Calculated properties

At the scalar-relativistic r2SCAN level, a neutral Ca atom interacting with a neutral Ba atom in vacuum (lowest state found, referenced to the free atoms) (remark: not checked against measurements) shows an interatomic potential energy U(r) at r = 2.2 Å of 3.099 eV, an interatomic potential energy U(r) at r = 2.4 Å of 1.509 eV, an interatomic potential energy U(r) at r = 2.6 Å of 0.657 eV, an interatomic potential energy U(r) at r = 2.8 Å of 0.173 eV, an interatomic potential energy U(r) at r = 3 Å of -0.087 eV and an interatomic potential energy U(r) at r = 3.25 Å of -0.192 eV. According to HSE06 (relaxed in HSE06), an O vacancy in amorphous In-Ga oxide (In:Ga = 2:1) (180-atom sample no. 3) (remark: a learned potential made the glass; not checked against measurements) has a macroscopic migration barrier, highest saddle on the easiest long-range path minus deepest-site energy, q = +2 of 1.35 eV. According to ωB97M-V//ωB97X-D3(BJ), gaseous ZnEt(OMe) (name: ethyl(methoxo)zinc) (remark: not checked against measurements) has a vertical IP of 9.39 eV and an adiabatic ionization energy (AIE) of 8.96 eV. According to r2SCAN meta-GGA, Co(C) in TaC (tantalum monocarbide) (space group Fm-3m, cubic) (Δμi ≤ 0 and vacancy E_f ≥ 0 as the only bounds on the rich limits, no limits from other compounds) (remark: not checked against measurements) has a solution energy of Co under Ta-rich conditions, relative to bulk Co of 2.57 eV and a solution energy of Co under C-rich conditions, relative to bulk Co of 3.20 eV. According to r2SCAN ΔSCF on r2SCAN+rVV10 geometries, a Cl atom (in Cl4Si2; bonded to Si, and to Ru of the surface; Cl-Si 2.13 Å, Cl-surface Ru 2.55 Å) of reacted Si2Cl6 (split into Cl4Si2 (on O and Ru) and 2 × Cl (on Ru)) on Ru(0001) surface with a 1/4 ML p(2×2) oxygen adlayer in hcp hollow sites (adsorbed at an areal density of 0.99/nm²) (remark: its lab check passed, but had no case like this; other products may be lower) has a Cl 2p3/2 core-level binding energy (CLBE, Fermi-level reference, aligned to one measured peak) of 199.51 eV. At the RPBE//r2SCAN+rVV10 level, silicon (111), monolayer hydrogen-terminated (one H per top Si atom), after 2.6 H per nm² are replaced by iodine (A = 1.15 nm² per surface cell) (remark: r2SCAN+rVV10 missed its lab check on level shifts) shows a modification-induced vacuum level shift, measured against the potential deep inside the slab of 0.35 eV. According to HISS, Au(Si) in α-quartz silicon dioxide (space group P3221, trigonal) (total magnetic moment 2 μB for q = +1 and 1 μB for q = 0) (remark: from an extrapolated curve; such barriers missed their lab check, and real ones can be far lower) has a classical hole trapping barrier from configuration-coordinate potential energy curves, defect charge 0 before capture of 0.01 eV. According to optB88-vdW//r2SCAN+rVV10, the reaction Ti(NMe2)4 → C8H23N4Ti* + H* (by C-H scission; Ti(NMe2)4 = tetrakis(dimethylamido)titanium) on Mo(110) (clean surface) (slab cell with a surface area of 1.12 nm²) (remark: r2SCAN+rVV10 missed its lab check on barriers) has an activation energy Ea referenced to the adsorbed state of 0.45 eV and an apparent activation energy relative to the separated reactants of -2.66 eV.